Calculated properties

formula  case  method  remark  result
amorphous SiO2 with a surface OH density of 4.1 nm⁻²  band of the antisymmetric C-H stretch of CH3 bonded to N (the higher in wavenumber of 2 such; 3 modes per cell) at the reacting site before the step O-H* + O-Hf(NEtMe)3* → (O)2Hf(NEtMe)2* + HNEtMe (earlier: Hf(NEtMe)4 binds at O-H and loses NEtMe as HNEtMe), 1.5 nm² cell  r2SCAN+rVV10  one small patch, and a learned potential made the glass  mean length of the stretching bonds 1.093 Å; Cartesian force constant between the bond's two atoms (along the bond) 29.8 eV/Å²
clean Si(001)-2×1  band of the Si-H stretch of SiH2 bonded to two Si (2 modes per cell) at the reacting site after the step Si2H6(g) → Si2H5* + H* (at the two atoms of one dimer (bare Si and bare Si)), 2.4 nm² cell  PBEsol  the product may have lower forms  mean length of the stretching bonds 1.502 Å
β-Si3N4(0001) with no adsorbed species  band of the C-C stretch of CH3 bonded to C (mixed with the rock of CH3 bonded to C; the lower in wavenumber of 2 such; one mode per cell) at the reacting site after the step Hf(NEtMe)4 → Hf(NEtMe)3* + NEtMe*, 1.5 nm² cell  PBEsol  the product may have lower forms  mean length of the stretching bonds 1.523 Å
Ge(100)-(2×1), with one H on each dimer atom  band of the antisymmetric C-H stretch of CH3 bonded to N (2 modes per cell) at the reacting site after the step Ge-H* + SiMe3(NMe2) → Ge-NMe2* + SiHMe3, 1.3 nm² cell  rev-vdW-DF2  the product may have lower forms  mean length of the stretching bonds 1.104 Å
hydroxylated monoclinic HfO2(-111), with 2.3 terminal OH and 2.3 bridging OH per nm²  band of the C-O stretch of CO bonded to Mo (the lower in wavenumber of 2 such; 2 modes per cell) at the reacting site after the step Mo(CO)6 → Mo(CO)5* + CO, 1.3 nm² cell  r2SCAN+rVV10  the product may have lower forms  mean length of the stretching bonds 1.146 Å; Cartesian force constant between the bond's two atoms (along the bond) 103.3 eV/Å²
AlN(10-10), with one NH2 on each top Al and one H on each top N  band of the symmetric C-H stretch of CH3 bonded to Si (3 modes per cell) at the reacting site after the step N-H* + SiMe3(NMe2) → N-SiMe3* + HNMe2, 0.9 nm² cell  rev-vdW-DF2  the product may have lower forms  mean length of the stretching bonds 1.103 Å
α-Al2O3(0001) (hydroxylated, bridging OH: 15.3 nm⁻²)  band of the antisymmetric Mo-F stretch of F bonded to Mo (mixed with the bend of OH bonded to two Al; the higher in wavenumber of 2 such; one mode per cell) at the reacting site after the step O-H* + MoF6 → O-MoF5* + HF, 1.4 nm² cell  PBEsol  the product may have lower forms  mean length of the stretching bonds 1.880 Å
4H-SiC(0001) with one Si–OH bond at every outermost Si atom  band of the Si-O stretch of OH bonded to Si (mixed with the motion of the slab's own bonds; 2 modes per cell) at the reacting site before the step O-H* + SiMe3(NMe2) → O-SiMe3* + HNMe2, 1.0 nm² cell  r2SCAN+rVV10  an idealized termination  mean length of the stretching bonds 1.654 Å; Cartesian force constant between the bond's two atoms (along the bond) 23.5 eV/Å²
hydroxylated cubic bixbyite In2O3(111) at a bridging OH coverage of 3.4 per nm²  band of the O-H stretch of OH bonded to two In (3 modes per cell), 1.8 nm² cell  PBEsol  -  mean length of the stretching bonds 0.973 Å